Calculated properties

DFT (r2SCAN) gives HfPb2S4 in Pbam, orthorhombic an enthalpy of formation of -1.15 eV/atom.
hybrid DFT (HSE06) gives AuRu5 in P4/mmm, tetragonal an enthalpy of formation of 0.26 eV/atom.
SCAN gives YLaSi2O7 in C2/m, monoclinic (ordering with C2 symmetry, 67% of pairs unlike) (remark: doubtful: it includes the strain energy of another functional's geometry) an enthalpy of formation of -3.56 eV/atom.
DFT (r2SCAN) predicts that Ti2La2O5Se2 in I4/mmm, tetragonal has an enthalpy of formation of -3.14 eV/atom.
HSE06+D3(BJ) predicts that ZrTaS2Te2 in P3m1 (remark: doubtful: it includes the strain energy of another functional's geometry) has an enthalpy of formation of -1.05 eV/atom.
DFT (r2SCAN) gives Cu7Ag2 in P-31m, trigonal an enthalpy of formation of 0.10 eV/atom.
DFT-LDA predicts that AlAuHf2 in I4/mmm, tetragonal has an enthalpy of formation of -0.48 eV/atom.
PET-OMAD-S (machine-learned potential) gives AlAg2MgBa in C2, monoclinic an enthalpy of formation of -0.20 eV/atom.